When a Ga atom (bonded to 4 O; 3.86 Å from the defect) at an O vacancy holding two H (charge 0; as two H on metals; the missing O was bonded to 1 In, 1 Ga and 1 Zn; nearest metals Zn at 2.6 Å, In at 2.6 Å, Ga at 2.7 Å, Zn at 2.9 Å and Zn at 3.2 Å) in low-density a-InGaZnO4 model with ρ = 5.53 g·cm⁻³ is calculated with LAK on r2SCAN geometries (remark: such values missed their lab check; a learned potential made the glass), the ⁷¹Ga C_Q is 13.9 MHz.